Computed values

| Formula | Space group | Case | Functional | Remark | Result |
|---|---|---|---|---|---|
| β-ZrSi | Cmcm | gallium substituting for silicon, 1 in 12 | optB88-vdW | - | density of states within about 0.4 eV of the Fermi level 0.336 states/eV per atom |
| TlCdSbBr6 | P312 | neutral hydrogen in an interstitial position, 27-atom cell, from the pure elements | BLYP | doubtful: it includes the strain energy of another functional's geometry | formation energy 1.69 eV |
| Y6Si2AsTe3 | P-1 | neutral Te vacancy (site 2 of 2), 36-atom cell, from the pure elements | GGA-PBEsol | - | formation energy 3.83 eV |
| double perovskite LiLa2RuO6 | - | neutral lanthanum-on-ruthenium antisite, 40-atom cell, from the pure elements | vdW-DF2 | not the ground state; doubtful: it includes the strain energy of another functional's geometry | formation energy 0.62 eV |
| linzhiite (FeSi2) | - | molybdenum substituting for silicon, 1 in 16 | HSE | doubtful: it includes the strain energy of another functional's geometry | substitution energy 2.09 eV |
| Au3Ag2Bi3 | P63/mcm | zinc substituting for silver, 1 in 8 | HSE | - | substitution energy -0.03 eV |
| InGa7Sb8 | Pmm2 | neutral antimony vacancy (site 6 of 6), 32-atom cell, from the pure elements | r2SCAN+D3(BJ) | - | formation energy 3.31 eV |
| Ta2CrS6 | P-31m | - | SCAN+rVV10 | - | volume 19.5 Å³/atom |
| Fe3Pt5 | P2/m | iridium substituting for platinum (site 4 of 4), 1 in 20 | GGA-PBEsol | - | density of states within about 0.4 eV of the Fermi level 0.896 states/eV per atom; spin polarisation near the Fermi level -3.21 %; net spin moment of the cell 0.325 μB; largest spin moment on one atom 3.097 μB |
| Ba2Sc2O5 | Pbam | phosphorus substituting for oxygen (site 2 of 3), 1 in 20 | GGA-PBEsol | - | net spin moment of the cell 1 μB; largest spin moment on one atom 0.452 μB |
| PbSnSTe | P21/m | (010) surface, 10.8 Å film | HSE | - | ionization energy 4.71 eV |
| NaYCoWO6 | P21 | neutral yttrium-on-sodium antisite, 40-atom cell | GGA-PBEsol | - | net spin moment of the cell 10 μB; largest spin moment on one atom 2.241 μB |
| Pt5S4 | P21/c | - | HSE | - | density of states within about 0.4 eV of the Fermi level 0.234 states/eV per atom |
| Au3Zn7Cu | Cm | - | HSE | - | formation energy -0.19 eV/atom |
| Cu3VSe2S2 | Cmm2 | - | r²SCAN | - | mean distance from S to its 4 nearest neighbours 2.258 Å |
| Sr2HfTiO6 | C2/m | tantalum substituting for titanium, 1 in 4 | DD-RSH-CAM | - | computed gap between filled and empty levels 0.000 eV |
| Cu2HgSnS2Se2 | P1 | - | PET-OMAD-S (machine-learned potential) | - | formation energy -0.28 eV/atom |
| FeNi2GeO6 | R3 | neutral germanium interstitial, 40-atom cell, from the pure elements | HSE | doubtful: it includes the strain energy of another functional's geometry | formation energy -5.62 eV |
| BaNiGe | Cmce | - | r²SCAN | - | density of states within about 0.4 eV of the Fermi level 0.695 states/eV per atom |
| Pd3Ga | P63/mmc | - | r²SCAN | - | formation energy -0.46 eV/atom |
| La3CoGa3Ge2(10-10) surface | P-62m | 12.4 Å film | r²SCAN | - | net magnetic moment 0.09 μB/atom |
| Rb2LiIrH6(11-20) surface | P-3m1 | 8.9 Å film | GGA-PBEsol | - | ionization energy 4.17 eV |
| TiPt2Al | - | (110) thin film, about 8 Å thick, with Ga for the outermost Al | HSE12s | - | computed band gap 0.00 eV |
| CuSe2(11-20) surface | P63/mmc | 9.5 Å film | r²SCAN | - | surface energy 0.36 J/m2 |
| Mg2YPd4Al | R-3m | - | PET-OMAD-S (machine-learned potential) | - | lowest optical phonon at the zone centre (negative if imaginary) 75.55 cm⁻¹ |
| CoGa5 | I4/mcm | cadmium substituting for gallium (2-fold site), 1 in 20 | r²SCAN | - | lattice constant a 6.272 Å; lattice constant c 9.613 Å; mean distance from the doped site to its 2 nearest neighbours 2.531 Å; change in volume per atom 1.194 % |
| Mg7Sn(100) surface | I4/mmm | 8.9 Å film | r²SCAN | doubtful | density of states within about 0.2 eV of the Fermi level 0.404 states/eV per atom |
| La3Ru2Cu4 | C2/m | - | HSE | - | density of states within about 0.2 eV of the Fermi level 0.441 states/eV per atom |
| CrRu2Sn | R-3m | iron substituting for chromium, 1 in 8 | r²SCAN | - | spin polarisation near the Fermi level 15.37 %; net spin moment of the cell 2.48 μB; largest spin moment on one atom 3.436 μB |
| WTiMo2Se7S | P1 | middle pair | HSE06+D3(BJ) | - | density of states within about 0.4 eV of the Fermi level 0.194 states/eV per atom |
| In8SiGe3O4 | C2 | - | r²SCAN | - | formation energy -0.55 eV/atom |
| Sc2Ni6B | Fm-3m | carbon substituting for boron, 1 in 4 | r²SCAN | - | substitution energy 1.05 eV |